Calculations on Ti2CrAg (P4/mmm) with DFT-r2SCAN yield a unit cell dimension a of 3.056 Å, a c-axis length of 6.613 Å, a crystallographic density Dx of 6.872 g/cm³, a mean nearest-neighbor separation of 2.652 Å and a shortest nearest-neighbor distance of 2.576 Å.

Calculations on Ba2MgAg3Zn4 (P-4m2) with DFT-r2SCAN yield a unit cell dimension a of 4.534 Å and a c-axis length of 11.58 Å.

Calculations on a magnesium dopant on a silicon site (site 3 of 7) in GeSi7 (Cm) (3.57% Mg doping) with DFT-r2SCAN yield a unit cell dimension a of 12.88 Å, a lattice parameter b of 3.889 Å, a c-axis length of 6.737 Å, a mean dopant-site bond length (CN = 4) of 2.562 Å and a volume change per atom of 1.819 %.

With DFT-r2SCAN, we obtain for a sulfur dopant on an arsenic site (site 2 of 2) in In7As4Sb3 (R3) (1-in-8 replacement) a unit cell dimension a of 11.82 Å, a c-axis length of 10.90 Å, a mean dopant-site bond length (CN = 4) of 2.685 Å and a volume change per atom of 0.537 %.

Calculations on La2Pt2Au (P4/mbm) with DFT-r2SCAN yield a unit cell dimension a of 7.830 Å, a c-axis length of 3.904 Å, a crystallographic density Dx of 12.00 g/cm³, a mean nearest-neighbor separation of 2.930 Å and a shortest nearest-neighbor distance of 2.867 Å.

With DFT-r2SCAN, we obtain for MnAu2Sn6 (Immm) a unit cell dimension a of 4.493 Å, a lattice parameter b of 6.620 Å, a c-axis length of 14.85 Å, a crystallographic density Dx of 8.729 g/cm³, a mean nearest-neighbor separation of 2.847 Å and a shortest nearest-neighbor distance of 2.846 Å.

Calculations on LiSr2RuO6 (I4/m) with DFT-r2SCAN yield a unit cell dimension a of 5.478 Å, a c-axis length of 7.930 Å, a crystallographic density Dx of 5.292 g/cm³, a mean nearest-neighbor separation of 2.037 Å and a shortest nearest-neighbor distance of 1.872 Å.

With DFT-HSE06, we obtain for a ruthenium dopant on a scandium site in thortveitite-type scandium pyrosilicate (1-in-8 replacement) a unit cell dimension a of 6.470 Å, a lattice parameter b of 8.485 Å, a c-axis length of 4.683 Å, a mean dopant-site bond length (CN = 6) of 2.076 Å and a volume change per atom of -0.636 %.

With DFT-PBEsol, we obtain for Cd2ZnS2Te (Cm) a unit cell dimension a of 7.171 Å, a lattice parameter b of 4.150 Å, a c-axis length of 10.39 Å, a crystallographic density Dx of 5.175 g/cm³, a mean nearest-neighbor separation of 2.511 Å and a S–neighbour distance averaged over the 4 closest atoms of 2.505 Å.

With DFT-r2SCAN, we obtain for an arsenic dopant on a silicon site (site 1 of 2) in Hf5Si4 (P41212) (1-in-16 replacement) a unit cell dimension a of 7.040 Å, a c-axis length of 12.85 Å, a mean dopant-site bond length (CN = 9) of 2.770 Å and a volume change per atom of 0.178 %.

With DFT-r2SCAN, we obtain for PtZn2Al (P63/mmc) a unit cell dimension a of 4.220 Å and a c-axis length of 8.012 Å.

Calculations on As substituting for Se (6-fold site) in Sb2SeTe2 (P-1) (1 in 6) with r²SCAN+D3(BJ) yield a unit cell dimension a of 4.171 Å, a lattice parameter b of 11.03 Å, a c-axis length of 11.29 Å, a mean dopant-site bond length (CN = 6) of 2.939 Å and a volume change per atom of -0.958 %.